Simulation summary

| compound | method | DH_298 (bond dissociation enthalpy) [kJ mol⁻¹] | reaction free energy at 298 K and 1 bar [kJ mol⁻¹] | reaction free energy at 500 K and 1 bar [kJ mol⁻¹] | reaction free energy at 700 K and 1 bar [kJ mol⁻¹] |
|---|---|---|---|---|---|
| gas-phase reaction PCl5 → PCl4 + Cl | ωB97M-V//PBE0-D3(BJ) | 234.0 | 185 | 152 | 119 |